Crystal, Space group, Case, Method, Remark, Result
"P21/c HfO₂ with 12.5% of the cations replaced by Sm, charge-balanced by O vacancies at 3.12% site concentration", -, "relaxed lattice parameters and positions (zero stress), one Hf₂₈Sm₄O₆₂ SQS, no configurational averaging", r2SCAN+rVV10, -, crystallographic density 9.700 g/cm^3; effective polar phonon frequency 330 cm^-1
t-phase ZrO₂ (space group P42/nmc) with 6.25 cation% Ti, -, "film constrained in plane to the (111) net of the polar phase, biaxially strained by -2%, own lowest-energy orientation, alloy modeled by one Zr₃₀Ti₂O₆₄ SQS", r2SCAN+rVV10, -, crystallographic density 5.984 g/cm^3; effective polar phonon frequency 226 cm^-1
"HfO₂ in the polar orthorhombic Pca2_1 structure with La replacing 6.25% and Gd replacing 6.25% of the cations, charge-balanced by vacancies on 3.12% of the O sites", -, "relaxed lattice parameters and positions (zero stress), one Hf₂₈La₂Gd₂O₆₂ SQS, no configurational averaging", r2SCAN+rVV10, -, crystallographic density 9.965 g/cm^3; effective polar phonon frequency 280 cm^-1
"P21/c Hf₀.₅Zr₀.₅O₂ with 9.38% of the cations replaced by Ba, charge-balanced by O vacancies at 4.69% site concentration", -, "relaxed lattice parameters and positions (zero stress), one Zr₁₅Hf₁₄Ba₃O₆₁ SQS, no configurational averaging", r2SCAN+rVV10, -, crystallographic density 7.642 g/cm^3; effective polar phonon frequency 318 cm^-1
"polar orthorhombic (Pca2_1) ZrO₂, Sn on 6.25% of cation sites, uncompensated O vacancies on 3.12% of O sites", -, "relaxed lattice parameters and positions (zero stress), one Zr₃₀Sn₂O₆₂ SQS, no configurational averaging", r2SCAN+rVV10, -, crystallographic density 6.045 g/cm^3; effective polar phonon frequency 298 cm^-1
Mg-Zr co-doped wurtzite AlN with 16.7% Mg and 16.7% Zr on the cation sites, -, "(0001) growth plane, -1% biaxial strain, disorder represented by a single quasi-random Al₃₂Mg₈Zr₈N₄₈ supercell", r2SCAN+rVV10, -, crystallographic density 3.746 g/cm^3; effective polar phonon frequency perpendicular to the c axis 607 cm^-1; effective frequency of polar phonons polarized along c 505 cm^-1
Mg-Ta co-doped wurtzite AlN with 25% Mg and 12.5% Ta on the cation sites, -, "(0001) growth plane, +2% biaxial strain, disorder represented by a single quasi-random Al₃₀Mg₁₂Ta₆N₄₈ supercell", r2SCAN+rVV10, -, crystallographic density 4.293 g/cm^3; effective polar phonon frequency perpendicular to the c axis 588 cm^-1; effective frequency of polar phonons polarized along c 501 cm^-1
Al3Lu, Pm-3m, "antisite disorder, long-range order parameter 0.74, where 1 is ordered and 0 random", PBEsol, -, volumetric mass density 5.72 g/cm^3; relative volume difference from the pristine crystal with the same number of sites (uncertain by 0.5 percentage points or more) 2.8 %
PtSi with an amorphous structure, -, from a melt-quench simulation, PBEsol, a learned potential made the glass, mass-to-volume ratio m/V 11.7 g/cm^3; volume change from the Pnma crystal with as many atoms (uncertain by 0.5 points or more) 6.1 %
P21/c monoclinic phase of HfO₂ with Sc dopants on 6.25% of cation sites and Nb co-dopants on 6.25%, -, "relaxed lattice parameters and positions (zero stress), one Hf₂₈Sc₂Nb₂O₆₄ SQS, no configurational averaging", r2SCAN+rVV10, -, crystallographic density 9.602 g/cm^3; effective polar phonon frequency 344 cm^-1
wurtzite AlN with Zr on 6.25% of the cation sites and compensating vacancies on 2.08% of the cation sites, -, "(0001) film at -2% biaxial strain, one quasi-random Al44Zr3N48 cell", r2SCAN+rVV10, -, crystallographic density 3.561 g/cm^3; effective polar phonon frequency perpendicular to the c axis 678 cm^-1; effective frequency of polar phonons polarized along c 528 cm^-1
Zr-substituted wurtzite AlN (cation-site fraction 18.8%) with compensating cation vacancies (cation-site fraction 6.25%), -, "relaxed lattice parameters and positions (zero stress), one Al₃₆Zr₉N₄₈ SQS, no configurational averaging", r2SCAN+rVV10, -, crystallographic density 3.823 g/cm^3; effective polar phonon frequency perpendicular to the c axis 607 cm^-1; effective frequency of polar phonons polarized along c 429 cm^-1
solid Nb(NMe2)4Cl, -, "molecular crystal, space group P21/c, 4 formula units per primitive cell, hypothetical packing copied from the Ta analogue", rev-vdW-DF2, -, dens. 1.441 g/cm^3; unit-cell length along the unique axis 11.488 angstrom
tetragonal P42/nmc ZrO₂, -, "εxx = εyy = -1% referred to the polar phase's (011) plane, this phase's own lowest-energy orientation", r2SCAN+rVV10, -, crystallographic density 6.107 g/cm^3; effective polar phonon frequency 202 cm^-1
solid Y(C11H20NO2)3 (C11H20NO2 has SMILES COCCN=C(C)C=C([O-])C(C)(C)C), -, "hypothetical molecular crystal, P1̄, primitive cell containing 2 f.u., structure prototype: the Er analog", rev-vdW-DF2, -, dens. 1.263 g/cm^3
solid Hf(C16H34N2O2)(OiPr)2 (C16H34N2O2 has SMILES CN(CCN(C)CC([O-])C(C)(C)C)CC([O-])C(C)(C)C), -, "hypothetical molecular crystal, P1̄, primitive cell containing 2 f.u., structure prototype: the Ti analog", rev-vdW-DF2, -, dens. 1.476 g/cm^3
zirconium trialuminide, I4/mmm, "randomly distributed Zr_Al substitutional defects, tetragonal D0_23, overall defect site fraction 12.0/100, or 16% on the aluminum sublattice", PBEsol, -, volumetric mass density 4.66 g/cm^3; relative volume difference from the pristine crystal with the same number of sites (uncertain by 0.5 percentage points or more) 6.1 %
solid Ni(C13H14) (C13H14 has SMILES c1c[cH-]c(CCCc2ccc[cH-]2)c1), -, "molecular solid crystallizing in P21/c, primitive cell containing 4 formula units", rev-vdW-DF2, -, dens. 1.546 g/cm^3; unit-cell length along the unique axis 7.513 angstrom
IrAl, Pm-3m, "randomly placed interstitial O atoms, 6.1 per 100 lattice sites", PBEsol, "a cell changed shape, which a film might not allow; not fully relaxed", volumetric mass density 13.1 g/cm^3; relative volume difference from the pristine crystal with the same number of sites (uncertain by 0.5 percentage points or more) 5.0 %
Lu-doped wurtzite Ga₀.₇₅Sc₀.₂₅N with Lu on 12.5% of cation sites, -, "relaxed lattice parameters and positions (zero stress), one Ga₃₀Sc₁₂Lu₆N₄₈ SQS, no configurational averaging", r2SCAN+rVV10, -, crystallographic density 6.000 g/cm^3; effective polar phonon frequency perpendicular to the c axis 527 cm^-1; effective frequency of polar phonons polarized along c 431 cm^-1
solid Ga(C5H6ClO2)3 (C5H6ClO2 has SMILES CC(=O)C(Cl)=C(C)[O-]), -, "molecular crystal, space group C2/c, 2 formula units per primitive cell, hypothetical packing copied from the Al analogue", rev-vdW-DF2, -, dens. 1.698 g/cm^3; unit-cell length along the unique axis 9.858 angstrom
wurtzite Al0.75Sc0.25N with Zn on 4.17% of the cation sites and O on 4.17% of the anion sites, -, "stress-free, one quasi-random Al34Sc12Zn2N46O2 cell", r2SCAN+rVV10, -, crystallographic density 3.475 g/cm^3; effective polar phonon frequency perpendicular to the c axis 611 cm^-1; effective frequency of polar phonons polarized along c 505 cm^-1
"P21/c HfO₂ with 6.25% of the cations replaced by Sc, charge-balanced by O vacancies at 1.56% site concentration", -, "film constrained in plane to the (001) net of the polar phase, biaxially strained by 0%, own lowest-energy orientation, alloy modeled by one Hf₃₀Sc₂O₆₃ SQS", r2SCAN+rVV10, -, crystallographic density 9.844 g/cm^3; effective polar phonon frequency 348 cm^-1
"gallium and scandium co-doped monoclinic Hf₀.₅Zr₀.₅O₂ (P21/c) on 6.25% and 6.25% of cation sites respectively, with 3.12% of O sites vacant for charge compensation", -, "relaxed lattice parameters and positions (zero stress), one Hf₁₄Zr₁₄Ga₂Sc₂O₆₂ SQS, no configurational averaging", r2SCAN+rVV10, -, crystallographic density 7.563 g/cm^3; effective polar phonon frequency 344 cm^-1